optPBE-vdW predicts that CuAgHgGeSe3Te in P1 has a volume of 27.5 A^3/atom.
HSE06 hybrid DFT gives ZnAl2O4 spinel (-2.25% uniaxial strain along [110], other dimensions held) a lowest zone-center optical phonon frequency (negative if imaginary) of 196.6 cm^-1.
MACE-MPA-0 (machine-learned potential) gives CaCuO2 in P4/mmm a volume of 12.1 A^3/atom.
HSE06 hybrid DFT gives H4PbNCl3 in R3 (at 4 GPa) a calculated band gap Eg of 3.07 eV.
r2SCAN meta-GGA gives Ta2WMo in P4/mmm a formation energy per atom of -0.15 eV per atom.
r2SCAN+D3(BJ) gives SiGe3Te4I4 in P1 a harmonic mean of the directional hole effective masses of 0.241 mₑ, a highest zone-center phonon frequency of the computed cell of 404.9 cm^-1 and a mixing energy relative to SiTeI and GeTeI in the C2/m structure of 0.763 meV atom⁻¹.
GFN1-xTB (tight binding) gives ordered In0.25Ga0.75N in P-4m2 (+2.25% uniaxial strain along [100], other dimensions held) a strain energy of 3.505 meV atom⁻¹ and a tension-positive uniaxial stress of 3.507 GPa.
DFT (PBEsol) gives ScAl5N6 in P3m1 an incompressibility of 187 GPa.
DSH predicts that Cs2TiF4Cl2 in C2/m (+0.8% biaxial strain in the (001) plane) has a calculated smallest valence-to-conduction band gap at the same k-point of 8.179 eV.
r2SCAN meta-GGA predicts that HgBe2S2Se in R3m has a volume of 18.6 A^3/atom.
DFT (PBEsol) gives CdZn2SSe2 in Cm a volume of 23.0 A^3/atom.
HSE06 hybrid DFT predicts that ordered AlSb0.75P0.25 in P-43m has a formation energy per atom of -0.34 eV per atom.